r²SCAN on r²SCAN+rVV10 geometries run on a free-standing (111) film of 6 cation layers cut from monoclinic (P21/c) HfO2, bare, doped with 2 Al for Hf and 1 O vacancy per 49 Å² cell, dopants in the second cation layer (remark: the same calculation in r2SCAN+rVV10 missed its lab check) finished: segregation energy E_seg relative to the slab centre (negative = favourable) = -0.503 eV per Al
HSE06 run on zincite (zinc oxide), Tc substituting for Zn, charge +1, spin 2, about Cs symmetry, nucleus: O with 3 Zn at 2.02 to 2.04 Å and 1 Tc at 2.05 Å, 2.05 Å from the atom with the most spin finished: a_iso(¹⁷O) = -0.52 MHz, anisotropic part b of the ¹⁷O hyperfine interaction (A∥ = a_iso + 2b) = 2.16 MHz, electric quadrupole interaction constant eQV_zz/h of O-17 = -1.43 MHz, quadrupole asymmetry parameter = 0.20, Voronoi spin population of the atom = 0.101 electrons, p-orbital spin population in the atom's PAW sphere = 0.041 electrons
r²SCAN on HSE06 geometries run on ordered Hf₀.₅Zr₀.₅O₂ (space group Pc), Ta substituting for Hf, polar orthorhombic phase, Hf and Zr in alternate (001) planes, charge -1, spin 1, about C1 symmetry, nucleus: O with 1 Hf at 2.02 Å, 1 Zr at 2.08 Å and 1 Ta at 2.17 Å, 2.17 Å from the atom with the most spin (remark: in a test radical the isotropic part was over 25% off the all-electron value) finished: a_iso(¹⁷O) = -2.70 MHz, anisotropic part b of the ¹⁷O hyperfine interaction (A∥ = a_iso + 2b) = 1.13 MHz
PBEsol on r²SCAN geometries run on Ta₄N₅ (space group I4/m), Li substituting for Ta (remark: not checked against measurements) finished: defect formation energy of dissolved Li, chemical potentials fixed by bulk Li and bulk Ta = 0.76 eV
RPBE run on platinum adatom on molybdenum (211) (remark: the same calculation in r2SCAN+rVV10 missed its lab check on metal adatoms) finished: energy change on adsorbing an isolated atom on the surface (negative if bound) = -5.903 eV
HISS run on m-hafnium oxide, C substituting for O neighboring Sn substituting for Hf, O site with 4 Hf ligands, mean bond length 2.20 Å, net spin moment 1 μB when the charge is -1 and 0 μB when it is -2 (remark: one charge is never the lowest (negative U); the host also self-traps holes; such values missed their lab check) finished: FWHM at 0 K of the luminescence from hole capture by a centre of charge -2 = 0.51 eV
r2SCAN run on hexagonal La2O3 (space group P-3m1), vacancy of La next to interstitial H, charge -2, C1 but nearly Cs symmetry, local vibrational mode: the highest of 3, mainly a stretch of O-H finished: harmonic wavenumber ν̃ = 3727 cm⁻¹, harmonic vibrational frequency of the deuterated defect (H → D) = 2713 cm⁻¹, harmonic LVM frequency with one ¹⁶O located 0.97 Å from the defect H replaced by ¹⁸O = 3715 cm⁻¹
r²SCAN+rVV10 run on OH-terminated amorphous SiO₂ (4.1 OH nm⁻²), loss peak (mostly the bend of OH bonded to Hf and Si) in the infrared difference spectrum (after less before, reacting groups only, field normal to the surface, 20 cm-1 line width) of the step O-H* + O-Hf(OH)3* → (O)2Hf(OH)2* + H2O (earlier: HfCl4 binds at O-H and loses Cl as HCl, then H2O replaces the grafted group's Cl with OH, releasing HCl (three times)), simulation cell of 1.5 nm² (remark: such values missed their lab check in r2SCAN+rVV10; one small patch, and a learned potential made the glass; the product may have lower forms) finished: band position (harmonic approximation) = 1174 cm⁻¹
DD-PBE0 on HSE06 geometries run on α-Al2O3 (space group R-3c), Os on Al's site, charge +1, spin 1, about C1 symmetry, nucleus: O with 3 Al at 1.87 to 2.04 Å and 1 Os at 1.94 Å, 1.94 Å from the atom with the most spin (remark: not fully relaxed; the sign means little, as η is near 1) finished: electric quadrupole interaction constant eQV_zz/h of O-17 = -3.34 MHz
HSE06 run on rutile germanium dioxide, Ru substituting for Ge, M_tot = 3 μ_B at q = +1, M_tot = 2 μ_B at q = 0 (remark: such values missed their lab check) finished: full width at half maximum of the emission band at 0 K for electron capture at charge +1 = 0.54 eV
rev-vdW-DF2 run on CHNH on Al-terminated D0₂₃-ZrAl₃(110) finished: d_min(C–Al), adsorbate C to surface Al = 1.96 Å, d_min(C–Zr), adsorbate C to surface Zr = 2.56 Å, d_min(N–Al), adsorbate N to surface Al = 1.91 Å, d_min(N–Zr), adsorbate N to surface Zr = 2.50 Å, C–H bond length in the adsorbate = 1.10 Å, C–N bond length in the adsorbate = 1.37 Å
HSE06 run on Si vacancy with 2 N in place of 2 C beside it near the interface of nitrided SiO2 on the polar faces of 4H-SiC, nitrided SiO₂/4H-SiC interface 1 (Si face, (0001)), 3.2 Å into the 4H-SiC (remark: one site in one model; shallow levels aren't counted; a broken-symmetry spin state) finished: q(EF = E_VBM), 4H-SiC = 0.00 e, stable defect charge in the n-type limit (EF = E_CBM) of 4H-SiC = -2 e
harmonic transition-state theory on RPBE//rev-vdW-DF2 run on reaction Rh(EtCp)(chd)* → Rh(EtCp)* + chd* on Rh(111) precovered with 10.2 H per nm², 1.57 nm² cell, chd: 1,3-cyclohexadiene (remark: DFT didn't follow the whole path; may be too fast, as any rise to the separated fragments isn't counted) finished: log10 of the reactive sticking coefficient at 300 °C, neglecting site blocking by the layer = -42.7
r²SCAN molecular dynamics run on bare Si(100), with buckled dimers (p(2×2)), one impact of a neutral 25 eV N atom, incident along the normal, on a line that passes 1.79 Å from Si at the top and 0.84 Å from Si 1.4 Å below the top, slab at 0 K, depths below the host's highest atom, negative above it (remark: one trajectory, not a mean) finished: instantaneous slab kinetic energy (t = 20.1 fs) = 2.43 eV, instantaneous slab kinetic energy (t = 20.7 fs) = 4.08 eV, instantaneous slab kinetic energy (t = 37.9 fs) = 8.15 eV, instantaneous slab kinetic energy (t = 80 fs) = 9.30 eV, instantaneous slab kinetic energy (t = 183.1 fs) = 8.44 eV, instantaneous slab kinetic energy (t = 318.1 fs) = 8.41 eV
r2SCAN run on aluminum nitride (space group P6₃mc), Sc_Al at an (a+c)-type threading mixed dislocation, b = (1/3)⟨11-23⟩, u = [0001], gliding on (11̄00), lowest-energy core of those found, linear defect density 1/(10.0 Å) (remark: not checked against measurements) finished: 0/-1 charge-state transition energy at the dislocation core, referenced to the bulk valence band edge = 3.18 eV, -1/-2 charge-state transition energy at the dislocation core, referenced to the bulk valence band edge = 3.38 eV
r2SCAN run on cubic indium phosphide (space group F4̄3m), Mg substituting for In neighboring N substituting for P, charge -1, C3v symmetry, atom: the defect's N, with 1 Mg and 3 In as neighbours finished: Einstein frequency along the stiffest axis (all other atoms fixed) = 441 cm⁻¹, Einstein wavenumber along the intermediate principal axis (all other atoms fixed) = 441 cm⁻¹, Einstein-oscillator wavenumber ν̃_E for one atom vibrating along its axis of smallest force constant in an otherwise rigid lattice = 426 cm⁻¹